Calculated properties

Calculations on carbon replacing boron (C_B) in calcium boride [No. 221] (C doping level: 8.33%) with DFT (r2SCAN) yield a mean distance from the doped site to its 5 nearest neighbours of 1.665 Å and a change in volume per atom of -3.500 %.

Calculations on Nb substituting for W in WMoO6 [P4mm] (1 in 4) with DFT (r2SCAN) (remark: doubtful: the cell's symmetry or starting geometry may have kept it from a lower structure) yield a mean distance from the doped site to its 5 nearest neighbours of 1.932 Å.

With DFT-PBE, we obtain for bismuth replacing strontium (Bi_Sr) in strontium hafnium oxide [No. 74] (1-in-6 replacement) (remark: doubtful: the cells may differ in a second way, such as a distortion that only some of them made, so their differences needn't come from the stated change) a mean distance from the doped site to its 5 nearest neighbours of 2.558 Å.